Mg3CdZn2O6 (space group No. 115) by HISS -> calculated widest gap near the Fermi level 3.369 eV, calculated gap between filled and empty levels 3.369 eV